DFT results

We ran transition-state theory on r2SCAN+rVV10 with PBEsol's prefactor on a single Ru adatom on the Cu_0.75Mo_0.25 top layer of Cu(100) (remark: not checked against measurements; the added element's arrangement is assumed) and found that its k_hop per path along the easiest direction (T = 25 °C) is 5e-08 s⁻¹, its k_hop per path along the easiest direction (T = 100 °C) is 0.00057 s⁻¹, its k_hop per path along the easiest direction (T = 250 °C) is 24 s⁻¹ and its k_hop per path along the easiest direction (T = 400 °C) is 9100 s⁻¹.
When a single Co adatom on Ru(0001), with a full layer of H in fcc hollows is calculated with transition-state theory on RPBE with r2SCAN+rVV10's prefactor (remark: the same calculation in r2SCAN+rVV10 missed its lab check on barriers), the k_hop per path along the easiest direction (T = 25 °C) is 5.2e+06 s⁻¹, the k_hop per path along the easiest direction (T = 100 °C) is 7.8e+07 s⁻¹, the k_hop per path along the easiest direction (T = 250 °C) is 1.7e+09 s⁻¹ and the k_hop per path along the easiest direction (T = 400 °C) is 9.6e+09 s⁻¹.
We ran transition-state theory on r2SCAN+rVV10 on a single Ru adatom on the Mo_0.75Cu_0.25 top layer of Mo(110) (remark: not checked against measurements; the added element's arrangement is assumed) and found that its k_hop per path along the easiest direction (T = 25 °C) is 5.6e-05 s⁻¹, its k_hop per path along the easiest direction (T = 100 °C) is 0.12 s⁻¹, its k_hop per path along the easiest direction (T = 250 °C) is 690 s⁻¹ and its k_hop per path along the easiest direction (T = 400 °C) is 86000 s⁻¹.
We ran transition-state theory on r2SCAN+rVV10 on a single Ru adatom on two layers of pseudomorphic Nb on W(110) (remark: not checked against measurements; the added element's arrangement is assumed) and found that its k_hop per path along the easiest direction (T = 25 °C) is 400000 s⁻¹, its k_hop per path along the easiest direction (T = 100 °C) is 8.3e+06 s⁻¹, its k_hop per path along the easiest direction (T = 250 °C) is 2.6e+08 s⁻¹ and its k_hop per path along the easiest direction (T = 400 °C) is 1.7e+09 s⁻¹.